## the transition state of the gas-phase oxidative addition Ru(acac)2(CO) + N2H4 → Ru(acac)2(NH2)2(CO), singlet path, step 2 of 2; acac: acetylacetonate
ωB97X-D3(BJ) results
remark: spin-contaminated
N-N distance (bond that the reaction breaks): 1.99 Å
N-N Mayer bond order (bond that the reaction breaks): 0.52
Ru-N distance (shorter bond that the reaction forms): 1.89 Å
Ru-N Mayer bond order (shorter bond that the reaction forms): 1.06
Ru-N distance (longer bond that the reaction forms): 2.12 Å
Ru-N Mayer bond order (longer bond that the reaction forms): 0.63